At the r2SCAN meta-GGA level, Sr₃CaSi₂O₈(310) surface (space group C2/c) shows an E_surf of 1.03 J/m^2. At the r2SCAN meta-GGA level, Ag₅Au₄Zn₂(113) surface (space group C2/m) shows an E_surf of 0.90 J/m^2.